Calculated properties

compound & symmetry & system & theory & computed band-gap energy [eV] & experiment \\
\hline
wurtzite boron phosphide & - & uniaxially strained by -1.6% along [0001] & CAM-B3LYP & 4.7 & unstrained BP (phase not stated): band gap 2.1 eV (indirect, approximate) \\
orthorhombic Al2GaRuSc3Ge2 & Amm2 & - & HSE06 & 0.0 & - \\
orthorhombic yttrium tantalate (YTaO4) & Cmc21 & lattice fixed to that of LaTaO4 & SOGGA & 3.5 & unstrained YTaO4 (phase not stated): optical gap 5.1 eV (absorbance spectrum) \\
monoclinic Cd2MgPClI2 & Pm & lattice fixed to that of MgCd2AsClI2 & DD-r2SCANH & 3.2 & - \\
rhombohedral SnHf2Se6 & R-3 & - & MS-B86bl & 0.3 & - \\
tetragonal Al2PtIr & P4/mmm & - & r²SCAN & 0.0 & - \\
rhombohedral Zn2Hg2CdSe5 & R3m & +3.6% biaxial (0001) strain at constant perpendicular cell length & HSE06 & 0.7 & - \\
cubic CdCaNaP & F-43m & - & SCAN+rVV10 & 0.2 & - \\
orthorhombic TlAgSSe & I212121 & - & HSE06 & 0.2 & - \\
tetragonal GaHfCo2 & P4/mmm & - & PBEsol+DMFT & 0.0 & - \\
In4GaAsBi4 & Imm2 & - & HISS+SOC & 0.0 & - \\
orthorhombic GaInNa2H4 & Amm2 & +2.4% axial strain along [001] at fixed cross-section & HSE06 & 1.4 & - \\
H4CrO2Br2 & C2/m & - & HLE16 & 0.6 & - \\
triclinic GaAl3Mg4As4O4 & P1 & - & HSE06 & 2.0 & - \\
trigonal V3Zr3C2N4 & P3m1 & - & r2SCAN+SOC & 0.0 & - \\
Ba3Ca4O7 & Immm & on the lattice of Ba3Sr4O7 & HSE06 & 3.8 & - \\
CsCl-type cadmium(II) oxide & - & - & r2SCAN+D3(BJ) & 0.0 & CdO (rock-salt, Fm-3m): band gap 0.8 eV (298 K, indirect) \\
rhombohedral Zn3Hg2S4Se & R3m & lattice fixed to that of Cd2Zn3S4Se & r²SCAN & 0.7 & - \\
wurtzite CdSe & P63mc & +1% biaxial strain in the (10-10) plane & HSEsol & 1.4 & unstrained CdSe (α, P63mc): band gap 1.74 eV (298 K) \\
hexagonal BiAlNaH & P63mc & - & evGW0@r2SCAN & 1.9 & - \\
MgLi2SiTe4 & I-42m & +2% uniaxial strain along [100], other dimensions held & LDA & 1.4 & - \\
Cd2Al & Cmmm & - & LDA (VWN) & 0.0 & - \\
orthorhombic Hf2BiNaO6 & Imm2 & - & SCAN+rVV10 & 3.3 & - \\
CaSb2HfO6 & R3 & - & LDA & 3.2 & - \\